Simulation summary

[DFT (LDA)] tetragonal ZrTaSi (space group P4/nmm, No. 129), (100) facet, film thickness 5.7 Å (remark: doubtful: it includes the strain energy of another functional's geometry): surface energy = 2.74 J/m2
[DFT-PBEsol] trigonal ordered Sr0.5Ca0.5CuAs (space group P-3m1, No. 164), (11-20) facet, film thickness 8.3 Å: surface energy = 1.04 J/m2
[DFT-PBEsol] orthorhombic cesium tribromide (CsBr3) (space group Pnma, No. 62), (001) facet, film thickness 14.3 Å: surface energy = 0.09 J/m2
[PET-OMat-S (machine-learned potential)] LaRhSi2 (space group P21/m), (100) surface, 8.8 Å film: surface energy = 1.10 J/m2
[r2SCAN+SOC] cubic BaSrAgBi (space group F-43m, No. 216), (110) facet, film thickness 11.5 Å (remark: doubtful: it includes the strain energy of another functional's geometry): surface energy = 0.49 J/m2
[DFT (LDA)] monoclinic YSc2Te4 (space group C2/m, No. 12), (001) facet, film thickness 6.4 Å (remark: doubtful: it includes the strain energy of another functional's geometry): surface energy = 0.96 J/m2
[DFT-PBEsol] Ni2HfGe2 (space group I4/mmm), (100) surface, 5.7 Å film: surface energy = 2.03 J/m2
[DFT-PBEsol] Cd2HgSSe2 (space group I-4m2), (100) surface, 6.4 Å film: surface energy = 0.34 J/m2